Computed values

## Zr2ON2 in P1, electrons
r2SCAN + SOC results
peak relaxation-time-normalized power factor at 300 K: 3.4 ×10¹⁰ W/(m K² s)
peak relaxation-time-normalized power factor at 600 K: 9.7 ×10¹⁰ W/(m K² s)
peak relaxation-time-normalized power factor at 900 K: 16 ×10¹⁰ W/(m K² s)

## rhombohedral Zn₃In₂Te₆ in R3, #146, holes
HSE06 + SOC results
absolute Seebeck coefficient S(T = 300 K) at doping level N = 1e+18 cm⁻³: 464 μV K⁻¹
absolute Seebeck coefficient S(T = 300 K) at doping level N = 1e+19 cm⁻³: 274 μV K⁻¹
absolute Seebeck coefficient S(T = 300 K) at doping level N = 1e+20 cm⁻³: 110 μV K⁻¹
absolute Seebeck coefficient S(T = 300 K) at doping level N = 1e+21 cm⁻³: 28 μV K⁻¹

## monoclinic RhSbAs in P2₁/c, #14, conduction electrons
HSE06 + SOC results
absolute Seebeck coefficient S(T = 300 K) at doping level N = 1e+18 cm⁻³: -486 μV K⁻¹
absolute Seebeck coefficient S(T = 300 K) at doping level N = 1e+19 cm⁻³: -292 μV K⁻¹
absolute Seebeck coefficient S(T = 300 K) at doping level N = 1e+20 cm⁻³: -125 μV K⁻¹
absolute Seebeck coefficient S(T = 300 K) at doping level N = 1e+21 cm⁻³: -70 μV K⁻¹

## rhombohedral beryllium phosphorus nitride in R3̄, #148
r²SCAN results
root mean square atomic displacement (Be, ∥ c, 298 K): 0.063 Å
u_rms,⊥c(Be, 298 K): 0.068 Å
root mean square atomic displacement (P, ∥ c, 298 K): 0.045 Å
u_rms,⊥c(P, 298 K): 0.047 Å
root mean square atomic displacement (N, ∥ c, 298 K): 0.055 Å
u_rms,⊥c(N, 298 K): 0.060 Å